## CaRhSi (101) surface in P4/nmm, film 14.0 angstroms in thickness
r²SCAN results
density of states within about 0.2 eV of the Fermi level: 0.539 states/eV per atom